Computed values

We ran r2SCAN on r2SCAN+rVV10 geometries on a surface Hf atom (bonded to 6 O, and to C of the adsorbate; 0.9 Å below the adsorbate-free surface's top heavy atom) beside intact adsorbed ZnEt2 on clean m-HfO2(-111) (θ = 0.76 nm⁻²) and found that its ground-state q_Bader(Hf) is 2.62 e and its QTAIM charge of Hf in the presence of the core hole, including the hole's charge is 2.72 e. We ran r2SCAN-D4//PBE0-D3(BJ) on the gas-phase reaction SbH2 → SbH + H and found that its bond strength as the dissociation enthalpy at T = 298 K is 257.3 kJ mol⁻¹. When HF on 1 ML CH3-capped Si(111) (one CH3 atop each top Si) (coverage 0.87 × 10¹⁴ cm⁻², molecular state) is calculated with r2SCAN+rVV10, the deformation energy of the surface is 0.01 eV, the molecular deformation energy on adsorption is 0.01 eV, the interaction term of the adsorption energy, with adsorbate and surface in their deformed geometries is -0.18 eV, the non-local van der Waals contribution to the adsorption energy is -0.04 eV, the change in vibrational zero-point energy (ZPE) due to adsorption is 0.04 eV and the largest harmonic wavenumber of the adsorbed species is 3920 cm-1. When the elementary step SiCl2N(C(CH3)(NCH3))(CH3)* → SiCl2* + Me-amd* over Si-terminated RhSi(011) (structure type MnP, b < a < c setting) (Me-amd: N,N'-dimethylacetamidinate) is calculated with RPBE//rev-vdW-DF2 (remark: not checked against measurements), the ΔE of reaction with adsorbates at infinite separation is -0.38 eV. When polar orthorhombic (Pca21) HfO2 with uncompensated vacancies on 6.25% of the O sites (stress-free, Hf32O60 cell, uniform polarization reversal through the tetragonal structure) is calculated with HSE06 on r2SCAN+rVV10 geometries (remark: not checked against measurements), the switching barrier Eb is 67.5 meV per formula unit. When a Cl atom (bonded to Al, and to Al of the surface) of intact adsorbed AlMe2Cl on pristine NiAl(110) (θ = 1.08 nm⁻²) is calculated with r2SCAN on r2SCAN+rVV10 geometries, the ground-state q_Bader(Cl) is -0.86 e, the QTAIM charge of Cl in the presence of the core hole, including the hole's charge is -0.14 e and the Bader electrons gained by the adsorbate upon core-hole creation (overestimates the charge transfer) is 0.36. When [MoO2(C2H5O2)(OH)(H2O)](aq) (distorted octahedral, singlet, ligand bound by 1 alcohol O and 1 alcohol OH, protonated at coordinated alcohol O; ligand, in any protonation state: ethylene glycol) is calculated with ωB97M-V/SMD//B3LYP-D4 with no outer waters, the q_IAO(Mo) is 1.86 e, the intrinsic atomic orbital charge on the ethylene glycol ligand is -0.27 e, the q_IAO(H2O ligand) is 0.10 e, the sum of IAO atomic charges over the OH ligand is -0.43 e, the ⟨q_IAO(O_oxo)⟩ is -0.64 e and the IAO charge on the most positive H is 0.428 e. When In-site Rh (RhIn) in IGZO (R3m) is calculated with hybrid DFT (HSE06), the lowest stable charge state is 0.00 e.